- LuNbCo₄ in F4̄3m: r²SCAN (remark: doubtful: the cells may be in different spin or electronic states, so their differences needn't come from the stated change) heat of formation 0.01 eV atom⁻¹
- Au₂InSn in P3̄m1, m/n superlattice, m = 2, n = 2: PBEsol heat of formation -0.23 eV atom⁻¹
- Pd₆CuAuIn₂ in C2, m/n superlattice, m = 1, n = 1: r²SCAN heat of formation -0.38 eV atom⁻¹
- MoNi in Pmma: TM (remark: doubtful: it includes the strain energy of another functional's geometry) heat of formation -0.01 eV atom⁻¹
- β-MoGe₂ in I4/mmm: HSE06 heat of formation -0.18 eV atom⁻¹
- CaMnAsH in P4/nmm: SevenNet-l3i5 (machine-learned potential) heat of formation -0.46 eV atom⁻¹
- ordered Ta₀.₅Nb₀.₅PtSe₃Te in P3m1, m/n superlattice, m = 1, n = 1: optB88-vdW (remark: doubtful: it includes the strain energy of another functional's geometry) heat of formation -0.45 eV atom⁻¹
- Zr₂TaSb in P4/mmm: r²SCAN heat of formation -0.39 eV atom⁻¹
- AgAuAl2S4 in P3m1, 3 + 3 superlattice: PET-OMat-S (machine-learned potential) heat of formation -0.62 eV atom⁻¹
- ordered Mo₀.₅W₀.₅FePt₂ in P4/mmm, m/n superlattice, m = 1, n = 1: PBEsol heat of formation -0.25 eV atom⁻¹